DFT results

Compound & Symmetry & Case & Theory & Remark & Result & experimental value \\
\hline
Sc6IrO12 & R-3 & temperature: 300 & HSE06 & without scattering by spins & highest principal lattice thermal conductivity at 300 K from the Peierls–Boltzmann equation with the HSE06 hybrid functional 7.47 W/(m K); isotopically pure mean κL at 300 K (HSE06, BTE) 6.48 W/(m K); HSE06 lattice thermal conductivity in the a direction at 300 K from the phonon BTE 5.98 W/(m K); HSE06 phonon thermal conductivity in the b direction at 300 K from Boltzmann transport theory 5.98 W/(m K); HSE06 lattice thermal conductivity κ_lat in the c direction at 300 K from the phonon Boltzmann equation 7.47 W/(m K) & - \\
X2-Sc2SiO5 & - & - & r2SCAN, quasi-harmonic to first order & - & r²SCAN orientation-averaged coefficient of linear thermal expansion at 300 K 5.1 ppm/K; mean linear CTE (300–1000 K, r2SCAN) 6.5 ppm/K; r2SCAN Grüneisen parameter γ at 300 K 0.82; thermal pressure coefficient αK_T at 300 K calculated with r²SCAN 2.00 MPa/K; coefficient of thermal expansion αa in the a direction at 300 K calculated with r2SCAN 1.8 ppm/K; r2SCAN lattice thermal expansion coefficient (1/b)(db/dT) at 300 K 7.9 ppm/K & linear thermal expansion coefficient = 6.65 10⁻⁶/K (ceramic, 298 to 1723 K) \\
orthorhombic RbPO3 & Pnma, no. 62 & - & HSE06+D3 & - & calculated lowest direct bandgap 6.85 eV; D_calc 3.20 g/cm^3; energy above the lowest-energy combination of other phases 17 meV atom⁻¹ & - \\
cubic SnSe2 & Pa-3, no. 205 & - & r2SCAN & - & modulus of rigidity 12 GPa; Young's modulus (Y) 34 GPa & - \\
tetragonal RbInTe2 & I4/mcm, no. 140 & - & derived from AMSET without the carriers' screening of phonons (r2SCAN's bands fitted to HSE06's, with spin-orbit coupling), and from the phonons' Boltzmann equation (r2SCAN) & - & maximum p-type thermoelectric figure of merit at 600 K (κL scaled from 300 K) 0.519 & - \\
triclinic Bi14MoO24 & P1, no. 1 & - & r2SCANh & - & mean atomic volume 17.0 A^3/atom & - \\
tetragonal KAuSn & I4/mmm, no. 139 & - & r2SCAN & - & modulus of rigidity 14 GPa; Young's modulus (Y) 35 GPa & - \\
orthorhombic ScZr2Bi & Cmcm, no. 63 & - & r2SCAN & - & D_calc 7.58 g/cm^3; energy of cohesion 4.73 eV atom⁻¹; DOS at the Fermi level 0.576 per eV per atom & - \\
orthorhombic CdAlBiTe & Pca2_1, no. 29 & - & r2SCAN & - & compression modulus 41 GPa & - \\
Bi4CdSe7 & C2/m & - & HSE06 & - & calculated lowest direct bandgap 1.27 eV & - \\
rhombohedral PbMg(CO3)2 & R-3, no. 148 & - & r2SCAN-L & - & mean ¹³C NMR chemical shielding 11.8 ppm; intersite spread of σ_iso(¹³C) 0 ppm & - \\
hexagonal Co6Si2B & P-62m, no. 189 & - & r2SCAN+DMFT at 600 K with a fixed double counting, paramagnetic, with an assumed rate for phonons & with mostly assumed scattering & DMFT resistivity at 600 K 70 μΩ·cm & - \\
beta-Al2TiO5 & Cmcm & temperature: 300 & Boltzmann equation in the hybrid HSE06 & - & direction-averaged lattice thermal conductivity κ_lat at 300 K from the HSE06 phonon BTE 11.43 W/(m K); smallest principal value of the HSE06 BTE lattice thermal conductivity tensor at 300 K 10.35 W/(m K); average fractional linewidth Γ/ω at T = 300 K from the HSE06 phonon BTE 2.80 %; relative coherence contribution to the lattice thermal conductivity at 300 K (BTE, HSE06) 8.00 % & thermal conductivity = 2 W/(m K) (tialite, ceramic, sintered at 1500 C, density only 2.9-3.0 g/cm3) \\
orthorhombic Co2AlO4 & Imma, no. 74 & - & r2SCAN & - & highest magnetic moment on any atom 2.39 μ_B; volume magnetization μ0M 0.00 T; energy of the lowest non-ferromagnetic order relative to the ferromagnetic state -19 meV per magnetic atom & - \\
trigonal WSeS & P-3m1, no. 164 & - & r2SCAN+rVV10 & - & compression modulus 56 GPa & - \\
tetragonal Zn2SnSiSb4 & I-4, no. 82 & - & r2SCAN & - & mean atomic volume 29.5 A^3/atom & - \\
VWO5 & P4/n & - & r2SCAN+U+rVV10 & - & E_f -2.26 eV atom⁻¹ & - \\
orthorhombic Fe2CoAl & Immm, no. 71 & - & r2SCAN & - & intermediate principal plasma energy normalized to the largest 0.96; α_sol (flat surface) 39 %; luminous transmittance in daylight (200 nm film) 0.00 %; plasmonic FOM (−Re ε/Im ε) at 555 nm 0.00; 555 nm reflectivity 49 %; reflectivity difference ΔR between polarisations at λ = 555 nm 5 points & - \\
ZrTi3Al4 & P4/mmm & - & r2SCAN & - & D_calc 4.21 g/cm^3; energy above the lowest-energy combination of other phases 38 meV atom⁻¹; energy of cohesion 4.69 eV atom⁻¹; DOS at the Fermi level 0.79 per eV per atom & - \\
cubic Zn3BeTe4 & P-43m, no. 215 & temperature: 300, grain: 20 & PBEsol & - & κL along the c axis at 300 K from the phonon BTE with PBEsol 16.45 W/(m K) & - \\
rhombohedral ThZr2Co9(0001) & R-3m, no. 166 & - & r2SCAN & - & surface energy 2.10 J/m² & - \\
cubic Nd4OsIn & F-43m, no. 216 & - & r2SCAN & - & mean atomic volume 28.9 A^3/atom & - \\
triclinic Ag2CdSiTe2Se2 & P1, no. 1 & - & r2SCAN & - & mean atomic volume 28.5 A^3/atom & - \\
hexagonal InTi4N3(10-10) & P6_3/mmc, no. 194 & - & r2SCAN & - & work function φ 3.37 eV & - \\
monoclinic SnGeS3 & P2_1/c, no. 14 & - & a fit to the RPA's screening (on r2SCAN's bands) & - & range-separation parameter μ 1.21 Å⁻¹ & - \\
tetragonal CrSnSbO6 & P4_2nm, no. 102 & - & r2SCAN+U, with HSE06's ε∞ & - & static εr 10.5 & - \\
hexagonal AuPb(21-30) & P6_3/mmc, no. 194 & - & r2SCAN & - & work function φ 4.00 eV & - \\
orthorhombic CaAu2 & Imma, no. 74 & - & r2SCAN+rVV10 & - & net spin moment 0.00 Bohr magnetons per atom & - \\
W5N6 & P63/mcm & (11-23) surface & r2SCAN & - & work function φ 4.15 eV & - \\
tetragonal Ba2Cu2CoO2S2 & I4/mmm, no. 139 & - & r2SCAN & - & calculated bandgap 0.93 eV & - \\
monoclinic Sn5Se7 & C2/m, no. 12 & - & r2SCAN+rVV10 & - & phonon MFP at 50% of cumulative κL at 300 K from the Boltzmann transport equation with r2SCAN 6.5 nm; Γ_4ph/Γ_total of heat-carrying phonons at 300 K (r2SCAN, BTE) 10.3 % & - \\
hexagonal LuYGa6 & P6_3/mmc, no. 194 & - & r2SCAN & - & modulus of rigidity 51 GPa; Young's modulus (Y) 126 GPa & - \\